Computed values

Crystal	Theory	Remark	Rh-H bond length in the transition state (breaking bond) [Å]	Length of the forming H-H bond at the TS [Å]	Absolute value of the transition-state imaginary frequency, frozen slab [cm-1]	Q_ads^TS (Bader, net) [e]	Zero-point energy contribution to the forward activation barrier [eV]
reaction RhH* + H* → Rh* + H2* on Si-terminated MnP-type RhSi(011) (axes b < a < c)	rev-vdW-DF2	the saddle is only one stage's, and another may be higher; DFT didn't follow the whole path	1.64	1.24	288	-0.51	-0.12